DFT results

Compound & System & Functional & Remark & Bond cleavage energy at 0 K [eV] \\
\hline
gas-phase dissociation AlH(iBu) → Al(iBu) + H & - & ωB97M-V//ωB97X-D3(BJ) & not checked against measurements & 1.91 \\
gas-phase dissociation SeH(tBu) → Se(tBu) + H & - & CCSD(T)//ωB97X-D3(BJ) & not checked against measurements & 3.24 \\
PH(SiH$_3$)(g) dissociating to PH(g) and SiH$_3$(g) & - & ωB97M-V//ωB97X-D3(BJ) & not checked against measurements & 2.89 \\
the gas-phase dissociation Htriaz → CH3CHNNNHCH(CH3)2 + CH3 & parent molecule: 1,3-diisopropyltriazene & r2SCAN-D4//ωB97X-D3(BJ) & not checked against measurements & 2.59 \\
gas-phase SiN homolysis to Si and N & parent molecule: silicon mononitride & CCSD(T)//ωB97X-D3(BJ) & not checked against measurements & 4.32 \\
gas-phase dissociation Si(OH)2(OEt)2 → Si(OH)(OEt)2 + OH & - & PBE0-D3(BJ)//ωB97X-D3(BJ) & not checked against measurements & 5.64 \\
the gas-phase dissociation Sn(tBu) → Sn + tBu & - & CCSD(T)//ωB97X-D3(BJ) & not checked against measurements; an atom's spin-orbit lowering may be too small & 1.83 \\
the gas-phase dissociation PtCl(CO) → Pt(CO) + Cl & - & PBE0-D3(BJ)//ωB97X-D3(BJ) & not checked against measurements & 3.22 \\
gas-phase dissociation HfCl4(SMe2) → HfCl4 + Me2S & - & B2GP-PLYP-D3(BJ)//ωB97X-D3(BJ) & not checked against measurements & 0.89 \\
gas-phase dissociation HfF4(NHMe2) → HfF3(NHMe2) + F & - & PBE0-D3(BJ)//ωB97X-D3(BJ) & not checked against measurements & 6.85 \\
gas-phase dissociation AlH2(NEtMe) → AlH2 + NEtMe & - & CCSD(T)//ωB97X-D3(BJ) & not checked against measurements & 4.10 \\
gas-phase dissociation GaMe(NHtBu) → Ga(NHtBu) + CH3 & - & r2SCAN-D4//ωB97X-D3(BJ) & not checked against measurements & 1.12 \\
the gas-phase dissociation ZrCl2(NH2) → ZrCl2 + NH2 & - & PBE0-D3(BJ)//ωB97X-D3(BJ) & not checked against measurements & 4.45 \\
the gas-phase dissociation Ge(OEt)3 → Ge(OEt)2 + OEt & - & ωB97M-V//ωB97X-D3(BJ) & not checked against measurements; a structure keeps a stray imaginary mode & 1.38 \\
gas-phase NiFCl fragmenting into NiCl and atomic fluorine & - & r2SCAN-D4//ωB97X-D3(BJ) & not checked against measurements & 5.11 \\
gas-phase dissociation InMeF(dmp) → InMe(dmp) + F & dmp: 3-dimethylaminopropyl & PBE0-D3(BJ)//ωB97X-D3(BJ) & not checked against measurements & 5.30 \\